DFT results

- Te2As2S, nanosheet, two layers, parallel, Te over Te: HSE06+D3 conduction band minimum below the vacuum level 3.83 eV
- Sb2S2Te, sheet: HSE12s conduction band minimum below the vacuum level 4.76 eV
- PbAt2, nanosheet, two layers, parallel, At over a deeper At: DFT-HSE06 conduction band minimum below the vacuum level 3.78 eV
- Ag2BrI, sheet, two layers, turned 180°, I over Br: HSE06@PBE (remark: doubtful) conduction band minimum below the vacuum level 4.49 eV
- ZnPbSeTe, nanosheet, two layers, turned 180°, Se over Zn: HSE06+D3 (remark: doubtful) conduction band minimum below the vacuum level 4.24 eV
- BSe, nanosheet, two layers, parallel, Se over B: r²SCAN+D3(BJ) conduction band minimum below the vacuum level 2.99 eV
- SiS2, sheet: PBEsol+D3(BJ) conduction band minimum below the vacuum level 5.01 eV